{"formula": "amorphous HfO2 with 6.7 F per nm²", "case": "tricarbonyl(trimethylenemethane)ruthenium adsorbed, 1.19 nm² cell", "xc": "transition-state theory on optB88-vdW//r²SCAN+rVV10", "remark": "not checked against measurements; one patch of a glass that a learned potential made; the slab has a lower form", "Arrhenius activation energy of molecular desorption at 250 °C [eV]": 0.97, "decadic logarithm of the molecular desorption rate constant in s⁻¹ at 150 °C": 6.1, "decadic logarithm of the molecular desorption rate constant in s⁻¹ at 250 °C": 8.3, "decadic logarithm of the molecular desorption rate constant in s⁻¹ at 350 °C": 9.8, "decadic logarithm of the molecular desorption rate constant in s⁻¹ at 450 °C": 10.9}
{"formula": "pristine (100) surface of TiN", "case": "RuO4 adsorbed on a full inhibitor layer of hexafluoroacetylacetone (enol) (bound by Hhfac → C5HO2F6* + ½ H2; 2.8 per nm²), less one molecule per cell,, 1.78 nm² surface unit cell", "xc": "transition-state theory on r²SCAN+rVV10", "remark": "not checked against measurements; its electronic state is in doubt; with estimated vibrations", "Arrhenius activation energy of molecular desorption at 250 °C [eV]": 7.67, "log₁₀ of the Arrhenius prefactor for desorption of the intact molecule, in s⁻¹, at 250 °C": 17.8, "decadic logarithm of the molecular desorption rate constant in s⁻¹ at 150 °C": -73.6, "decadic logarithm of the molecular desorption rate constant in s⁻¹ at 250 °C": -56.1, "decadic logarithm of the molecular desorption rate constant in s⁻¹ at 350 °C": -44.2}
{"formula": "bare W(110) slab", "case": "MoO2Br2 adsorbed on a full inhibitor layer of aniline (bound by aniline → C6H6N* + ½ H2; 2.7 per nm²), less one molecule per cell,, 1.48 nm² surface unit cell", "xc": "transition-state theory on r²SCAN+rVV10", "remark": "not checked against measurements; with estimated vibrations", "Arrhenius activation energy of molecular desorption at 400 °C [eV]": 5.80, "log₁₀ of the Arrhenius prefactor for desorption of the intact molecule, in s⁻¹, at 400 °C": 19.1, "decadic logarithm of the molecular desorption rate constant in s⁻¹ at 250 °C": -36.8, "decadic logarithm of the molecular desorption rate constant in s⁻¹ at 400 °C": -24.3, "decadic logarithm of the molecular desorption rate constant in s⁻¹ at 550 °C": -16.4}
{"formula": "Ru(0001), with a quarter layer of O in hcp hollows (2×2)", "case": "MoO2Cl2 adsorbed on a full inhibitor layer of aniline (bound by aniline → C6H6N* + ½ H2; 4.0 per nm²), less one molecule per cell,, 1.76 nm² cell", "xc": "transition-state theory on rev-vdW-DF2//r²SCAN+rVV10", "remark": "not checked against measurements; with estimated vibrations", "Arrhenius activation energy of molecular desorption at 400 °C [eV]": 1.48, "decadic logarithm of the molecular desorption rate constant in s⁻¹ at 250 °C": 2.8, "decadic logarithm of the molecular desorption rate constant in s⁻¹ at 400 °C": 6.1, "decadic logarithm of the molecular desorption rate constant in s⁻¹ at 550 °C": 8.1}